Simulation summary

Within HSE06, an O vacancy near the interface between monoclinic ZrO2(001) and amorphous SiO2, ZrO2 on top (3.5 Å into the amorphous SiO2 from interface 2, at a site bonded to 2 Si) (remark: one site in one model; a metastable level; this method missed its lab check) is found to have a vertical level above valence band of monoclinic ZrO2 (charge +1 to 0) of 3.20 eV, a relaxation energy after the vertical transition (charge +1 to 0) of 2.08 eV and a mass-weighted displacement ΔQ between the charge states (+1/0) of 2.9 amu^½ Å.